Computed values

formula & symmetry & system & functional & Voronoi spin population of the atom [electrons] \\
\hline
diamond cubic Si & Fd-3m & As–Zn defect pair (AsSi–ZnSi), charge 0, spin 1/2, about Cs symmetry, nucleus: Si with 4 Si at 2.36 to 2.37 Å, 2.36 Å from the atom with the most spin, mean of 2 alike & PBEsol on HSE06 geometries & 0.033 \\